1. Ta5N6 (P63/mcm), O migration by the interstitial mechanism, in the fastest direction, along [001], under 1 bar of O2, as if the solution stayed dilute and no compound formed: PBEsol + harmonic transition-state theory on rescaled r2SCAN geometries and vibrations (remark: not checked against measurements; the real crystal is probably full of vacancies, unlike this ideal one; a lower path may have been missed) log₁₀ of the permeability Φ (atoms m⁻¹ s⁻¹) at 100 °C -19.0, log₁₀ of the permeability Φ (atoms m⁻¹ s⁻¹) at 400 °C -2.6, log₁₀ of the permeability Φ (atoms m⁻¹ s⁻¹) at 800 °C 5.1
2. titanium aluminide (TiAl) (P4/mmm, #123), Ar_i migration, in the fastest direction, within the (001) plane, under 1 bar of Ar, as if the solution stayed dilute and no compound formed: RPBE + harmonic transition-state theory on rescaled r2SCAN geometries and vibrations (remark: not checked against measurements; run without spin, though r2SCAN would give the crystal moments; reaching this path from the most stable site may cost more) log₁₀ of the permeability Φ (atoms m⁻¹ s⁻¹) at 100 °C -114.7, log₁₀ of the permeability Φ (atoms m⁻¹ s⁻¹) at 400 °C -56.6, log₁₀ of the permeability Φ (atoms m⁻¹ s⁻¹) at 800 °C -29.5
3. cobalt monosilicide (CoSi) (P2_13, #198), Cl_i migration, under 1 bar of Cl2, as if the solution stayed dilute and no compound formed: PBEsol + harmonic transition-state theory on rescaled r2SCAN geometries and vibrations (remark: not checked against measurements; the small cell strains the interstitial, raising its energy; the small cell strains the saddle, raising its energy; one saddle of the network is mostly a move of host atoms, with an assumed prefactor; an unconverged hop may be higher; a lower path may have been missed) log₁₀ of the permeability Φ (atoms m⁻¹ s⁻¹) at 100 °C -104.1, log₁₀ of the permeability Φ (atoms m⁻¹ s⁻¹) at 400 °C -50.3, log₁₀ of the permeability Φ (atoms m⁻¹ s⁻¹) at 800 °C -25.3
4. dititanium nitride (Ti2N) (P4_2/mnm, #136), Cl_i migration, at rest Cl takes a site of N and pushes that atom out, in the fastest direction, along [001], under 1 bar of Cl2, as if the solution stayed dilute and no compound formed: r2SCAN+rVV10 + harmonic transition-state theory on rescaled r2SCAN geometries and vibrations (remark: not checked against measurements; the lowest interstitial has a host atom off its site, which may take a high barrier to reach; in the undisturbed crystal it would dissolve less, bind to vacancies more strongly and perhaps move faster; one saddle of the network is mostly a move of host atoms, with an assumed prefactor; reaching this path from the most stable site may cost more) log₁₀ of the permeability Φ (atoms m⁻¹ s⁻¹) at 100 °C -5.4, log₁₀ of the permeability Φ (atoms m⁻¹ s⁻¹) at 400 °C 4.6, log₁₀ of the permeability Φ (atoms m⁻¹ s⁻¹) at 800 °C 9.3
5. Ti2CN (I4_1/amd, #141), F_i migration, at rest F takes a site of N and pushes that atom out, in the fastest direction, along [001], under 1 bar of F2, as if the solution stayed dilute and no compound formed: RPBE + harmonic transition-state theory on rescaled r2SCAN geometries and vibrations (remark: not checked against measurements; the lowest interstitial has a host atom off its site, which may take a high barrier to reach; in the undisturbed crystal it would dissolve less, bind to vacancies much more strongly and perhaps move faster; reaching this path from the most stable site may cost more) log₁₀ of the permeability Φ (atoms m⁻¹ s⁻¹) at 100 °C -29.3, log₁₀ of the permeability Φ (atoms m⁻¹ s⁻¹) at 400 °C -8.3, log₁₀ of the permeability Φ (atoms m⁻¹ s⁻¹) at 800 °C 1.4
6. Ni3Si (Pm-3m), Cl migration by the interstitial mechanism, under 1 bar of Cl2, as if the solution stayed dilute and no compound formed: r2SCAN + harmonic transition-state theory (remark: not checked against measurements; the small cell strains the interstitial, raising its energy; the small cell strains the saddle, raising its energy; reaching this path from the most stable site may cost more) log₁₀ of the permeability Φ (atoms m⁻¹ s⁻¹) at 100 °C -73.3, log₁₀ of the permeability Φ (atoms m⁻¹ s⁻¹) at 400 °C -32.8, log₁₀ of the permeability Φ (atoms m⁻¹ s⁻¹) at 800 °C -13.9
7. Cu (Fm-3m), Br migration by the interstitial mechanism, on the way Br takes a site of Cu and pushes that atom out, under 1 bar of Br2, as if the solution stayed dilute and no compound formed: PBEsol + harmonic transition-state theory on rescaled r2SCAN geometries and vibrations (remark: not checked against measurements; the small cell strains the interstitial, raising its energy; the small cell strains the saddle, raising its energy; one saddle of the network is mostly a move of host atoms, with an assumed prefactor; one hop wasn't confirmed by a DFT saddle, so a barrier may be higher) log₁₀ of the permeability Φ (atoms m⁻¹ s⁻¹) at 100 °C -59.4, log₁₀ of the permeability Φ (atoms m⁻¹ s⁻¹) at 400 °C -24.9, log₁₀ of the permeability Φ (atoms m⁻¹ s⁻¹) at 800 °C -8.8
8. Ru-Al compound Ru2Al3 (I4/mmm, #139), Br_i migration, in the fastest direction, within the (001) plane, under 1 bar each of HBr and H2, as if the solution stayed dilute and no compound formed: RPBE + harmonic transition-state theory on rescaled r2SCAN geometries and vibrations (remark: not checked against measurements; the small cell strains the interstitial, raising its energy; the small cell strains the saddle, raising its energy; reaching this path from the most stable site may cost more) log₁₀ of the permeability Φ (atoms m⁻¹ s⁻¹) at 100 °C -99.7, log₁₀ of the permeability Φ (atoms m⁻¹ s⁻¹) at 400 °C -47.8, log₁₀ of the permeability Φ (atoms m⁻¹ s⁻¹) at 800 °C -23.7
9. Pt (Fm-3m), Ar migration by the interstitial mechanism, at rest Ar takes a site of Pt and pushes that atom out, under 1 bar of Ar, as if the solution stayed dilute and no compound formed: RPBE + harmonic transition-state theory on rescaled r2SCAN geometries and vibrations (remark: not checked against measurements; run without spin, though r2SCAN would give the crystal moments; the small cell strains the interstitial, raising its energy; the small cell strains the saddle, raising its energy; the barrier differs much at the rougher settings that chose the path; reaching this path from the most stable site may cost more) log₁₀ of the permeability Φ (atoms m⁻¹ s⁻¹) at 100 °C -135.9, log₁₀ of the permeability Φ (atoms m⁻¹ s⁻¹) at 400 °C -68.4, log₁₀ of the permeability Φ (atoms m⁻¹ s⁻¹) at 800 °C -37.0
10. rhodium silicide (RhSi) (Pnma, #62), P_i migration, at rest P takes a site of Si and pushes that atom out, in the fastest direction, along [010], under 1 bar of P2, as if the solution stayed dilute and no compound formed: r2SCAN+rVV10 + harmonic transition-state theory on rescaled r2SCAN geometries and vibrations (remark: not checked against measurements; the lowest interstitial has a host atom off its site, which may take a high barrier to reach; in the undisturbed crystal it would dissolve less, bind to vacancies more strongly and perhaps move faster; one saddle of the network is mostly a move of host atoms, with an assumed prefactor; one hop wasn't confirmed by a DFT saddle, so a barrier may be higher; reaching this path from the most stable site may cost more) log₁₀ of the permeability Φ (atoms m⁻¹ s⁻¹) at 100 °C -16.3, log₁₀ of the permeability Φ (atoms m⁻¹ s⁻¹) at 400 °C -1.6, log₁₀ of the permeability Φ (atoms m⁻¹ s⁻¹) at 800 °C 5.4
11. ditantalum nitride (Ta2N) (P-31m, #162), P_i migration, at rest P takes a site of N and pushes that atom out, in the fastest direction, within the (001) plane, under 1 bar of P2, as if the solution stayed dilute and no compound formed: r2SCAN+rVV10 + harmonic transition-state theory on rescaled r2SCAN geometries and vibrations (remark: not checked against measurements; the lowest interstitial has a host atom off its site, which may take a high barrier to reach; in the undisturbed crystal it would dissolve less, bind to vacancies more strongly and perhaps move faster; one saddle of the network is mostly a move of host atoms, with an assumed prefactor; reaching this path from the most stable site may cost more) log₁₀ of the permeability Φ (atoms m⁻¹ s⁻¹) at 100 °C -34.8, log₁₀ of the permeability Φ (atoms m⁻¹ s⁻¹) at 400 °C -11.7, log₁₀ of the permeability Φ (atoms m⁻¹ s⁻¹) at 800 °C -0.9
12. titanium aluminum nitride (Ti2AlN) (P6_3/mmc, #194), O_i migration, in the fastest direction, within the (001) plane, under 1 bar of O2, as if the solution stayed dilute and no compound formed: RPBE + harmonic transition-state theory on rescaled r2SCAN geometries and vibrations (remark: not checked against measurements; one saddle of the network is mostly a move of host atoms, with an assumed prefactor; beyond the dilute limit, so only a formal value) log₁₀ of the permeability Φ (atoms m⁻¹ s⁻¹) at 100 °C 38.2, log₁₀ of the permeability Φ (atoms m⁻¹ s⁻¹) at 400 °C 29.1, log₁₀ of the permeability Φ (atoms m⁻¹ s⁻¹) at 800 °C 25.0
13. Mo3Al (Pm-3n), B migration by the interstitial mechanism, under 1 bar each of B2H6 and H2, as if the solution stayed dilute and no compound formed: r2SCAN + harmonic transition-state theory (remark: not checked against measurements) log₁₀ of the permeability Φ (atoms m⁻¹ s⁻¹) at 100 °C -12.6, log₁₀ of the permeability Φ (atoms m⁻¹ s⁻¹) at 400 °C 5.4, log₁₀ of the permeability Φ (atoms m⁻¹ s⁻¹) at 800 °C 13.8
14. tantalum disilicide (TaSi2) (P6_222, #180), P_i migration, on the way P takes a site of Si and pushes that atom out, in the fastest direction, along [001], under 1 bar of P2, as if the solution stayed dilute and no compound formed: RPBE + harmonic transition-state theory on rescaled r2SCAN geometries and vibrations (remark: not checked against measurements; one saddle of the network is mostly a move of host atoms, with an assumed prefactor) log₁₀ of the permeability Φ (atoms m⁻¹ s⁻¹) at 100 °C -37.3, log₁₀ of the permeability Φ (atoms m⁻¹ s⁻¹) at 400 °C -13.1, log₁₀ of the permeability Φ (atoms m⁻¹ s⁻¹) at 800 °C -1.8
15. TaN (P-62m), F migration by the interstitial mechanism, on the way F takes a site of N and pushes that atom out, in the fastest direction, nearly isotropic, under 1 bar each of HF and H2, as if the solution stayed dilute and no compound formed: PBEsol + harmonic transition-state theory on rescaled r2SCAN geometries and vibrations (remark: not checked against measurements; a lower path may have been missed) log₁₀ of the permeability Φ (atoms m⁻¹ s⁻¹) at 100 °C -68.3, log₁₀ of the permeability Φ (atoms m⁻¹ s⁻¹) at 400 °C -29.9, log₁₀ of the permeability Φ (atoms m⁻¹ s⁻¹) at 800 °C -12.0
16. hafnium (Hf) (P6_3/mmc, #194), Cl_i migration, in the fastest direction, within the (001) plane, under 1 bar of Cl2, as if the solution stayed dilute and no compound formed: r2SCAN+rVV10 + harmonic transition-state theory on rescaled r2SCAN geometries and vibrations (remark: not checked against measurements; beyond the dilute limit, so only a formal value) log₁₀ of the permeability Φ (atoms m⁻¹ s⁻¹) at 100 °C 2.0, log₁₀ of the permeability Φ (atoms m⁻¹ s⁻¹) at 400 °C 9.1, log₁₀ of the permeability Φ (atoms m⁻¹ s⁻¹) at 800 °C 12.4
17. IrSi (Pnma), I migration by the interstitial mechanism, at rest I takes a site of Si and pushes that atom out, in the fastest direction, along [001], under 1 bar each of HI and H2, as if the solution stayed dilute and no compound formed: RPBE + harmonic transition-state theory on rescaled r2SCAN geometries and vibrations (remark: not checked against measurements; the lowest interstitial has a host atom off its site, which may take a high barrier to reach; the small cell strains the interstitial, raising its energy; the small cell strains the saddle, raising its energy; one saddle of the network is mostly a move of host atoms, with an assumed prefactor; a lower path may have been missed; reaching this path from the most stable site may cost more) log₁₀ of the permeability Φ (atoms m⁻¹ s⁻¹) at 100 °C -98.2, log₁₀ of the permeability Φ (atoms m⁻¹ s⁻¹) at 400 °C -47.0, log₁₀ of the permeability Φ (atoms m⁻¹ s⁻¹) at 800 °C -23.3
18. Sc-Al compound ScAl (Pm-3m, #221), B_i migration, under 1 bar each of B2H6 and H2, as if the solution stayed dilute and no compound formed: PBEsol + harmonic transition-state theory on rescaled r2SCAN geometries and vibrations (remark: not checked against measurements; the whole cell distorts at a saddle, so it may depend much on the cell's size; beyond the dilute limit, so only a formal value) log₁₀ of the permeability Φ (atoms m⁻¹ s⁻¹) at 800 °C 20.1
19. ruthenium aluminide (RuAl) (Pm-3m, #221), Br_i migration, under 1 bar of Br2, as if the solution stayed dilute and no compound formed: RPBE + harmonic transition-state theory on rescaled r2SCAN geometries and vibrations (remark: not checked against measurements; the small cell strains the interstitial, raising its energy; the small cell strains the saddle, raising its energy) log₁₀ of the permeability Φ (atoms m⁻¹ s⁻¹) at 100 °C -88.8, log₁₀ of the permeability Φ (atoms m⁻¹ s⁻¹) at 400 °C -41.3, log₁₀ of the permeability Φ (atoms m⁻¹ s⁻¹) at 800 °C -19.2
20. tungsten carbide (WC) (P-6m2, #187), O_i migration, in the fastest direction, nearly isotropic, under 1 bar of O2, as if the solution stayed dilute and no compound formed: r2SCAN + harmonic transition-state theory (remark: not checked against measurements; a lower path may have been missed) log₁₀ of the permeability Φ (atoms m⁻¹ s⁻¹) at 100 °C -48.7, log₁₀ of the permeability Φ (atoms m⁻¹ s⁻¹) at 400 °C -18.9, log₁₀ of the permeability Φ (atoms m⁻¹ s⁻¹) at 800 °C -5.0
21. pentatitanium trisilicide (Ti5Si3) (P6_3/mcm, #193), S_i migration, in the fastest direction, along [001], under 1 bar of S2, as if the solution stayed dilute and no compound formed: RPBE + harmonic transition-state theory on rescaled r2SCAN geometries and vibrations (remark: not checked against measurements; a lower path may have been missed; beyond the dilute limit, so only a formal value) log₁₀ of the permeability Φ (atoms m⁻¹ s⁻¹) at 100 °C 16.6, log₁₀ of the permeability Φ (atoms m⁻¹ s⁻¹) at 400 °C 16.6, log₁₀ of the permeability Φ (atoms m⁻¹ s⁻¹) at 800 °C 16.6
22. zirconium disilicide (ZrSi2) (Cmcm, #63), O_i migration, in the fastest direction, along [100], under 1 bar each of H2O and H2, as if the solution stayed dilute and no compound formed: PBEsol + harmonic transition-state theory on rescaled r2SCAN geometries and vibrations (remark: not checked against measurements; an unconverged hop may be higher) log₁₀ of the permeability Φ (atoms m⁻¹ s⁻¹) at 100 °C -5.9, log₁₀ of the permeability Φ (atoms m⁻¹ s⁻¹) at 400 °C 5.8, log₁₀ of the permeability Φ (atoms m⁻¹ s⁻¹) at 800 °C 11.4
23. TiC (Fm-3m), N migration by the interstitial mechanism, at rest N takes a site of C and pushes that atom out, under 1 bar of N2, as if the solution stayed dilute and no compound formed: RPBE + harmonic transition-state theory on rescaled r2SCAN geometries and vibrations (remark: not checked against measurements; the lowest interstitial has a host atom off its site, which may take a high barrier to reach; in the undisturbed crystal it would dissolve less, bind to vacancies much more strongly and perhaps move faster) log₁₀ of the permeability Φ (atoms m⁻¹ s⁻¹) at 100 °C -40.2, log₁₀ of the permeability Φ (atoms m⁻¹ s⁻¹) at 400 °C -14.3, log₁₀ of the permeability Φ (atoms m⁻¹ s⁻¹) at 800 °C -2.2
24. rhodium aluminide (RhAl) (Pm-3m, #221), I_i migration, under 1 bar of I2, as if the solution stayed dilute and no compound formed: RPBE + harmonic transition-state theory on rescaled r2SCAN geometries and vibrations (remark: not checked against measurements; the small cell strains the interstitial, raising its energy; the small cell strains the saddle, raising its energy) log₁₀ of the permeability Φ (atoms m⁻¹ s⁻¹) at 100 °C -146.6, log₁₀ of the permeability Φ (atoms m⁻¹ s⁻¹) at 400 °C -73.6, log₁₀ of the permeability Φ (atoms m⁻¹ s⁻¹) at 800 °C -39.7